transition-state theory on rev-vdW-DF2//r2SCAN+rVV10 run on otherwise clean Si(001)-2×1, reaction GeH2* → Ge* + H2(g) (elimination from an adsorbed fragment; the group's H leaves with one of its own H atoms) bridging neighbouring atoms of two dimers in one row (Si and Si), 2.36 nm² cell (remark: not checked against measurements; a state with two lone dangling bonds may have a lower, spin-polarized form) finished: log10 of the rate constant of crossing the barrier in s⁻¹ (400 °C) = 2.3, log10 of the rate constant of crossing the barrier in s⁻¹ (600 °C) = 4.9, log10 of the rate constant of crossing the barrier in s⁻¹ (800 °C) = 6.6, log10 of the rate constant of crossing the barrier in s⁻¹ (1000 °C) = 7.7
transition-state theory on ωB97M-V//r2SCAN+rVV10 run on α-cristobalite SiO₂(101) terminated by 4.9 non-geminal single silanol groups per nm², reaction O-SiH(NMe2)2* + H2O2 → O-Si(NMe2)2(OH)* + H2O (oxidant's insertion; following O-H* + SiH(NMe2)3 → O-SiH(NMe2)2* + HNMe2; the grafted Si is bonded to one O of the surface), 1.63 nm² cell (remark: not checked against measurements) finished: log10 of the rate constant of crossing the barrier in s⁻¹ (from the adsorbed state, 300 °C) = -0.3, log10 of the rate constant of crossing the barrier in s⁻¹ (from the adsorbed state, 400 °C) = 1.7